Calculated properties

* Mn3Pd7 (C2/m), (3 0 -1)-oriented surface: r2SCAN+rVV10 surface energy γ 2.03 J/m²
* B2CoW2 (Immm), (1 1 2)-oriented surface, nonmagnetic calculation: DFT-r2SCAN surface energy γ 3.28 J/m²
* AlGd2Os3 (P63/mmc), (10-12)-oriented surface: DFT-r2SCAN surface energy γ 1.76 J/m²
* As2MgNiO7 (P21/c), (0 0 1)-oriented surface: r2SCAN+U (remark: perhaps lowered by a distortion) surface energy γ 0.91 J/m²